First-principles data

Calculations on an α-In2Se3-structured AlInSeTe2 monolayer ordered Te-Al-Se-In-Te from its bottom face (the polar form is the one with its fourfold metal below, in the reversed form with its fourfold metal above, on the polar form's lattice) with r²SCAN+rVV10 (remark: not checked against measurements) yield an energy relative to the polar form of 298.00 meV per 5-atom cell and an electrostatic potential step (vacuum above minus below) of 1.321 V. With PBEsol, we obtain for an α-In2Se3-type Ga2S3 monolayer (at -1% biaxial strain, in a form with sixfold metals and the middle anion off-centre, on the polar form's lattice) (remark: not checked against measurements) an energy relative to the polar form of 117.88 meV per 5-atom cell. Calculations on Ga2SeTe2 quintuple layer of α-In2Se3 type (Te-Ga-Te-Ga-Se from the top) (the polar form is the one with its fourfold metal below, in the reversed form with its fourfold metal above, on the polar form's lattice) with LDA (remark: not checked against measurements; the gap closes away from the polar form, so it's sensitive to the k-mesh) yield an energy relative to the polar form of 65.70 meV per 5-atom cell. Calculations on an α-In2Se3-type monolayer of Al2Te3 (in a form with sixfold metals and the middle anion off-centre, on the polar form's lattice) with r²SCAN+rVV10 (remark: not checked against measurements) yield an energy relative to the polar form of 141.88 meV per 5-atom cell.